First-principles data

Task: estimate the r2SCAN result for Cd7S4Te3 [R3m].
Answer: lowest optical phonon at the zone centre (negative if imaginary) 17.85 cm⁻¹, mean lattice thermal conductivity at 300 K 2.971 W/(m K), lattice thermal conductivity across the c axis at 300 K 3.347 W/(m K), lattice thermal conductivity along the c axis at 300 K 2.219 W/(m K) and mean lattice thermal conductivity at 300 K with a single isotope of each element 3.021 W/(m K)

Task: estimate the PBEsol result for RbNaNb2O6 (rubidium sodium niobium oxide) [Pm] (remark: doubtful: it relaxed to a cell whose proportions differ from the given one's by over 8%).
Answer: lowest optical phonon at the zone centre (negative if imaginary) -79.64 cm⁻¹, mean electronic relative permittivity 5.553 and long-wavelength refractive index (mean over directions) 2.357

Q: What does HSE06 give for Rb3BAs2 [C2/c]?
A: The lowest optical phonon at the zone centre (negative if imaginary) is 41.27 cm⁻¹.

Q: What does PBE0-1/3 give for SnSrSO6 [P312]?
A: The lowest optical phonon at the zone centre (negative if imaginary) is 132.7 cm⁻¹.

Q: What does rVV10 give for Ge2S3Se [Pm] (constrained to the Hf2S3Se lattice)?
A: The lowest optical phonon at the zone centre (negative if imaginary) is 71.40 cm⁻¹.

Q: What does PBEsol give for SrTiSb (strontium titanium antimonide) [I4/mmm]?
A: The lowest optical phonon at the zone centre (negative if imaginary) is 80.91 cm⁻¹.

Task: estimate the HSE12 result for BaOs2O6 (barium osmium oxide) [P-31m].
Answer: lowest optical phonon at the zone centre (negative if imaginary) -192.2 cm⁻¹

Task: estimate the PBEsol result for Mg4SeTe3 [Pm].
Answer: lowest optical phonon at the zone centre (negative if imaginary) 37.63 cm⁻¹

Q: What does HSE06 give for BaSbO3 [R-3] ((11-20) biaxial strain, ε = -2.25%)?
A: The lowest optical phonon at the zone centre (negative if imaginary) is 54.91 cm⁻¹.

Q: What does r2SCAN give for Ba2Te2SeS [P1] ((001) biaxial strain, ε = -1.2%)?
A: The lowest optical phonon at the zone centre (negative if imaginary) is 33.20 cm⁻¹.

Q: What does PBEsol give for Ga3AlP4 [P-4m2]?
A: The lowest optical phonon at the zone centre (negative if imaginary) is 85.73 cm⁻¹, the mean lattice thermal conductivity at 300 K is 47.58 W/(m K), the lattice thermal conductivity across the c axis at 300 K is 50.49 W/(m K), the lattice thermal conductivity along the c axis at 300 K is 41.76 W/(m K) and the mean lattice thermal conductivity at 300 K with a single isotope of each element is 49.17 W/(m K).

Q: What does SevenNet-l3i5 (machine-learned potential) give for AlGaV2O8 (aluminum gallium vanadium oxide) [C2/m]?
A: The lowest optical phonon at the zone centre (negative if imaginary) is 158.4 cm⁻¹.

Q: What does LDA give for SbTeCl [C2/m]?
A: The lowest optical phonon at the zone centre (negative if imaginary) is 43.39 cm⁻¹.

Task: estimate the r²SCAN+D3(BJ)-ATM result for TlZnInI2Br4 [C2].
Answer: lowest optical phonon at the zone centre (negative if imaginary) 31.49 cm⁻¹, mean electronic relative permittivity 4.302 and long-wavelength refractive index (mean over directions) 2.074

Task: estimate the r²SCAN+D3(BJ) result for Sn3SSe5 [R3] (+1.2% shear strain between [1-100] and [11-20]).
Answer: lowest optical phonon at the zone centre (negative if imaginary) 64.13 cm⁻¹

Q: What does r2SCAN give for Ca2AgO6I [R3] (+3% uniaxial strain along [1-100]) (remark: doubtful: this method may have relaxed the cell to another structure than the given one)?
A: The lowest optical phonon at the zone centre (negative if imaginary) is 37.62 cm⁻¹ and the mean electronic relative permittivity is 3.770.

Q: What does r2SCAN give for anatase titanium(IV) oxide?
A: The lowest optical phonon at the zone centre (negative if imaginary) is 137.7 cm⁻¹.

Q: What does r²SCAN+rVV10 give for Sn3S2Se4 [P-3m1]?
A: The lowest optical phonon at the zone centre (negative if imaginary) is 18.44 cm⁻¹.

Task: estimate the r²SCAN+D3(BJ) result for h-gallium monotelluride (uniaxial strain ∥ [1-100]: -1.2%).
Answer: lowest optical phonon at the zone centre (negative if imaginary) 16.12 cm⁻¹

Q: What does PET-MAD-S 1.6 (machine-learned potential) give for AlMo4SiN2 [P-6m2]?
A: The lowest optical phonon at the zone centre (negative if imaginary) is 67.65 cm⁻¹.

Task: estimate the BEEF-vdW result for Ta2Nb2GeSi [P4mm].
Answer: lowest optical phonon at the zone centre (negative if imaginary) 96.33 cm⁻¹

Task: estimate the HSE06 result for intermetallic PdZnAgCu [P4mm] (remark: doubtful: it relaxed to a cell whose proportions differ from the given one's by over 8%).
Answer: lowest optical phonon at the zone centre (negative if imaginary) 122.1 cm⁻¹

Task: estimate the PBEsol result for SbInSe3 [P21/m] (constrained to the SbInS3 lattice).
Answer: lowest optical phonon at the zone centre (negative if imaginary) 47.88 cm⁻¹

Task: estimate the r2SCAN result for Cu2HgSnSTe3 [Cm].
Answer: lowest optical phonon at the zone centre (negative if imaginary) 34.94 cm⁻¹

Q: What does MACE-MPA-0 (machine-learned potential) give for Bi2SeS [R3m]?
A: The lowest optical phonon at the zone centre (negative if imaginary) is -39.15 cm⁻¹.

Q: What does rVV10 give for MoCl6 (molybdenum chloride) [R-3] (pressure: 8 GPa)?
A: The lowest optical phonon at the zone centre (negative if imaginary) is 113.7 cm⁻¹.

Q: What does vdW-DF give for intermetallic TiAuZnGa [Pmmm]?
A: The lowest optical phonon at the zone centre (negative if imaginary) is 66.36 cm⁻¹.

Q: What does HISS give for Sc2Sn [P63/mmc]?
A: The lowest optical phonon at the zone centre (negative if imaginary) is 86.37 cm⁻¹.

Task: estimate the PET-OMat-S (machine-learned potential) result for CaC2N2Se2 [C2/c] (+3.6% uniaxial deformation along [010], cell otherwise fixed).
Answer: lowest optical phonon at the zone centre (negative if imaginary) 34.88 cm⁻¹

Q: What does r²SCAN+D3(BJ) give for LaOH [R-3m]?
A: The lowest optical phonon at the zone centre (negative if imaginary) is 98.94 cm⁻¹, the mean electronic relative permittivity is 4.391, the long-wavelength refractive index (mean over directions) is 2.095 and the birefringence (extraordinary less ordinary index) is -0.026.

Q: What does r2SCAN give for intermetallic Au2AgZn [P4/mmm]?
A: The lowest optical phonon at the zone centre (negative if imaginary) is 58.50 cm⁻¹.

Task: estimate the SevenNet-l3i5 (machine-learned potential) result for TbGeBi [Cmcm].
Answer: lowest optical phonon at the zone centre (negative if imaginary) 33.70 cm⁻¹